First-principles data

Ta (100) contact to 1L PtS<sub>2</sub>; r2SCAN+rVV10 (remark: the sheet didn't stay whole); work per unit area to rigidly separate the interface: 6.219 J/m²; vertical distance between the monolayer and the surface: 1.643 angstrom; contact work function: 3.978 eV; vacuum level (VL) shift due to the added sheet: 1.536 eV
film of PtSi (011) on AgAlTe<sub>2</sub> (110); r2SCAN+rVV10; minimum interfacial distance: 2.45 angstrom; dipole-induced potential shift at the interface: 0.39 eV
Nb<sub>3</sub>In–amorphous HfO<sub>2</sub> interface; DFT-r2SCAN (remark: a learned potential made the glass); workfunction of the detached gate metal: 3.935 eV; unrelaxed W<sub>ad</sub>: 1.665 J/m²
film of La<sub>2</sub>BiO<sub>2</sub> (103) on Ta<sub>2</sub>C (0001); r2SCAN+rVV10; interface separation energy: 2.39 J/m²; minimum interfacial distance: 2.13 angstrom; ΔΦ (La<sub>2</sub>BiO<sub>2</sub> relative to Ta<sub>2</sub>C): -1.52 eV
TaSi<sub>2</sub> on InAs (100); r2SCAN with HSE06 band edges (remark: this method failed a lab check: a barrier's change between two contacts on one III–V crystal; this method failed a lab check: a barrier's change between two nitrides or other such compounds on Si or Ge); n-type Schottky barrier: -0.41 eV; p-type Schottky barrier: 0.66 eV
F as an interstitial at the interface of SiO2 on Si0.75Ge0.25(001), 1.66×10¹⁴ per cm²; DFT-HSE06 (remark: another sort of site lies lower; a lone dopant may differ; an idealized interface; this method failed its lab check); interfacial segregation energy relative to bulk Si<sub>0.75</sub>Ge<sub>0.25</sub>: -1.45 eV
film of PbSe (100) on FeGa<sub>3</sub> (001); r2SCAN+rVV10; interface separation energy: 1.02 J/m²; minimum interfacial distance: 2.46 angstrom; dipole-induced potential shift at the interface: 0.02 eV
film of Nb<sub>3</sub>Sn (110) on RbDyO<sub>2</sub> (10-14); r2SCAN+rVV10 (remark: this method failed a lab check: work of separation); interface separation energy: 1.51 J/m²
Co<sub>3</sub>Ir–amorphous SiO<sub>2</sub> interface; r2SCAN with HSE06 band edges (remark: a learned potential made the glass; doubtful); p-type Schottky barrier: 4.887 eV
crystalline MoWC<sub>2</sub>–amorphous ZrO<sub>2</sub> interface, with 4.5 interfacial O atoms per nm²; r2SCAN with HSE06 band edges (remark: a learned potential made the glass; doubtful); p-type Schottky barrier: 3.723 eV
SiC (110) [F-43m] with a ZnRh<sub>2</sub>O<sub>4</sub> (110) overlayer; r2SCAN+rVV10 with HSE06 band edges; barrier height for holes going from ZnRh<sub>2</sub>O<sub>4</sub> to SiC: -0.03 eV; barrier height for electrons going from SiC to ZnRh<sub>2</sub>O<sub>4</sub>: 0.68 eV
BaSi<sub>6</sub> on Si (100), with segregated Be; r2SCAN with HSE06 band edges (remark: this method failed its lab check); n-type Schottky barrier: 0.52 eV; p-type Schottky barrier: 0.60 eV